When a CoInGa2(BO3)4(01-18) slab (R-3) (on: cation) is calculated with r2SCAN meta-GGA, the H2O adsorption energy at a metal or metalloid cation site is -1.58 eV, the NH3 adsorption energy at a metal or metalloid cation site is -2.15 eV and the H2O adsorption energy minus NH3 adsorption energy on a metal/metalloid cation is 0.57 eV.
When KNi4O8 (R-3m) is calculated with r2SCAN meta-GGA, the density ρ is 3.78 g/cm3, the signed distance to the hull of all other phases (positive above) is 1 meV per atom, the cohesive energy (E_coh) is 4.38 eV atom⁻¹ and the density of states at the Fermi level is 0.28 per eV per atom.
When the (001) surface of Pb15Zr16TeO48 (Cm) is calculated with r2SCAN meta-GGA (remark: perhaps lowered by a distortion), the E_surf is 0.84 J m⁻².
When Cs2Na2Bi2TeS3 (Pc) is calculated with r²SCAN+rVV10, the density ρ is 4.53 g/cm3, the signed distance to the hull of all other phases (positive above) is 81 meV per atom and the cohesive energy (E_coh) is 2.98 eV atom⁻¹.
We ran HSE06 hybrid DFT on Zn7AlGe7SbAs16 (P-4) (no spin) and found that its formation enthalpy is -0.17 eV atom⁻¹.
We ran r2SCAN meta-GGA on Hf3SnO7 (Pca2_1) and found that its calculated smallest valence-to-conduction band separation at the same k-point is 2.78 eV.
We ran r2SCAN meta-GGA on Li17MnTiTa17O36 (Cm) and found that its density ρ is 9.39 g/cm3, its signed distance to the hull of all other phases (positive above) is 53 meV per atom and its cohesive energy (E_coh) is 6.31 eV atom⁻¹.
When Fe2Pt3Al (Pmmm) is calculated with r2SCAN meta-GGA, the formation enthalpy is -0.58 eV atom⁻¹.
We ran r2SCAN meta-GGA on Ti2AlC (R-3m) and found that its atomic volume is 13.9 Å³/atom.
We ran r2SCAN meta-GGA on a Zr3Al(110) slab (Pm-3n) and found that its workfunction is 3.67 eV.
When Ba5P3 (Cmcm) is calculated with HSE06 hybrid DFT, the calculated E_gap is 0.00 eV.
When Ba2Lu2Se5 (Cmc2_1) is calculated with r2SCAN meta-GGA, the density ρ is 6.26 g/cm3, the signed distance to the hull of all other phases (positive above) is 60 meV per atom and the cohesive energy (E_coh) is 5.03 eV atom⁻¹.
We ran r2SCAN meta-GGA on Li2VF6 (C2/m) and found that its density ρ is 3.07 g/cm3, its signed distance to the hull of all other phases (positive above) is 22 meV per atom and its cohesive energy (E_coh) is 4.64 eV atom⁻¹.
We ran r²SCAN+rVV10 on potassium-intercalated graphite (KC8) and found that its modulus of rigidity (G) is 80 GPa and its elastic modulus (E) is 194 GPa.
When ThCr2Si2-type SrCo2Si2 is calculated with r2SCAN meta-GGA, the rms group velocity of electrons at the Fermi energy is 5.29 10⁵ m/s.
When LiGe10MoTe8Se4 (P3m1) is calculated with r²SCAN+rVV10 (remark: the magnetic order is undecided), the energetic preference for ferromagnetism over the lowest-lying alternative ordering is -1 meV per magnetic atom.